Computed values

With DFT (PBE), we obtain for a sheet of PdPtTeSeS2 (remark: doubtful: it includes the strain energy of another functional's geometry) an enthalpy of mixing from the two-dimensional end members PdPtSe2S2 and PdPtTe2S2 of the same structure type of -0.625 meV/atom.